Simulation summary

GGA-PBEsol run on GaHgZnNaO4 (space group I-4) finished: hole eff. mass (directional harmonic avg.) = 0.453 mₑ, Hill shear modulus = 25.72 GPa, Hill Young's modulus EH = 70.73 GPa, Γ-point frequency of the computational cell's topmost phonon branch = 628.1 cm⁻¹, formation energy referenced to the I-42m phases of NaHg2GaO4 and NaZn2GaO4 = -13.61 meV/atom, ν (Hill average) = 0.375
GGA-PBEsol run on SrLi2AsH (space group Cmcm), neutral H-site vacancy, 40-site supercell, all Δμ = 0 relative to the elemental phases finished: defect formation enthalpy ΔHf = 1.16 eV
BEEF-vdW run on ZnZr6Sb2 (space group P-62m), (10-10)-oriented surface, thickness t = 13.2 Å finished: vacuum work function = 3.85 eV
HSE06 run on Ba2V2O7 (barium pyrovanadate) (space group P-1), Mo at the vanadium position (5-fold site), 1/8 substitution finished: calculated largest gap near EF = 2.589 eV, calculated gap between the highest occupied and lowest unoccupied levels = 1.931 eV, M_tot per cell = 1 μB, highest spin moment of any atom = 0.487 μB
HSE06 run on Bi4Ag3MgSr2 (space group P-4m2), neutral Ag-site vacancy (4-fold site), 30-site supercell, all Δμ = 0 relative to the elemental phases (remark: doubtful: it includes the strain energy of another functional's geometry) finished: defect formation enthalpy ΔHf = 0.09 eV
optB86b-vdW run on Pt2La2Ge3 (space group P21/m), Y at the La position (9-fold site), 1/8 substitution (remark: doubtful: it includes the strain energy of another functional's geometry) finished: ΔE_sub = 0.48 eV
GGA-PBEsol run on Hf2Be17 (space group R-3m), Ti at the Hf position, 1/4 substitution finished: density of states within about 0.4 eV of the Fermi energy = 0.169 states/eV per atom
optB86b-vdW run on CuAuSn (space group F-43m), (110) surface, 10.7 Å film (remark: doubtful: it includes the strain energy of another functional's geometry) finished: E_surf = 0.95 J m-2